Calculations on the point defect Fe$_{\mathrm{La}}$ in hexagonal lanthanum sesquioxide (P$\bar{3}$m1) (charge +1, spin 3, about Cs symmetry, nucleus: Fe with 4 O at 1.90 to 1.92 Å, part of the defect and with the most spin) with hybrid DFT (HSE06) (remark: transition-metal guests' couplings missed their lab check; the orbital term is left out, and may be large) yield a principal ⁵⁷Fe hyperfine value (smallest in size) of -13.8 MHz, a principal ⁵⁷Fe hyperfine value (middle in size) of -13.8 MHz, a principal ⁵⁷Fe hyperfine value (largest in size) of -13.9 MHz and a core-polarization part of the isotropic ⁵⁷Fe hyperfine coupling of -23.5 MHz.